Simulation summary

1. In3Al2P5 (space group I-4m2): r2SCAN volume per atom 23.5 Å^3/atom
2. GaAl6P7 (space group R3m): LDA reciprocal of the direction-averaged inverse hole effective mass 0.344 m0
3. Ca2Pd4SiGeSb2 (space group Amm2), using the Ca2Pd4SiGeAs2 cell parameters: r2SCAN theoretical energy gap 0.00 eV
4. CaLa2Ir (space group R3m), 2 GPa: AM05 volume per atom 33.4 Å^3/atom